Calculated properties

Calculations on Hf2Zr2C3N [R3m] (under uniaxial strain of +3% in the [0001] direction, other dimensions fixed) with DFT-PBEsol yield a mean distance to the nearest neighbour of 2.300 Å, a shortest distance from Zr to its first shell of neighbours of 2.287 Å and a longest distance from Zr to its first shell of neighbours of 2.374 Å.
Calculations on Zn4Ga2O7 [P63/mmc] (+1.5% uniaxial strain along [11-20], other dimensions held) with DFT-PBEsol yield a mean distance to the nearest neighbour of 1.965 Å, a shortest distance from Ga to its first shell of neighbours of 1.860 Å and a longest distance from Ga to its first shell of neighbours of 2.098 Å.
Calculations on LaTaO4 [P2/c] (on the lattice of YTaO4) with DFT-PBE yield a mean distance to the nearest neighbour of 1.979 Å and a mean distance from the La site to its 8 nearest neighbours of 2.414 Å.
Calculations on SnGe7Si2 [R3m] (+2.25% (0001) biaxial strain, out-of-plane dimension fixed) with DFT-PBE yield a mean distance to the nearest neighbour of 2.498 Å, a shortest distance from Si to its first shell of neighbours of 2.442 Å and a longest distance from Si to its first shell of neighbours of 2.528 Å.
Calculations on Zr3GeO8 [Pmmm] (same cell size and shape as Zr3NbO8) with DFT-r2SCAN yield a mean distance to the nearest neighbour of 2.151 Å and a mean distance from the Ge site to its 8 nearest neighbours of 2.130 Å.
With DFT-r2SCAN, we obtain for Ge3SiO8 [R-3] (-3% (10-10) biaxial strain, out-of-plane dimension fixed) a mean distance to the nearest neighbour of 1.810 Å, a shortest distance from Ge to its first shell of neighbours of 1.841 Å and a longest distance from Ge to its first shell of neighbours of 1.927 Å.
Calculations on a sheet of TaTe2 with DFT-PBEsol yield a mean distance to the nearest neighbour of 2.777 Å, a height between the outermost atoms of 3.676 Å, a lattice constant a of 3.605 Å and a mean distance from the Ta site to its 6 nearest neighbours of 2.777 Å.
With DFT-PBE, we obtain for RuNiCu [Fmm2] (on the lattice of CoNiCu) a mean distance to the nearest neighbour of 2.407 Å and a mean distance from the Ru site to its 14 nearest neighbours of 2.646 Å.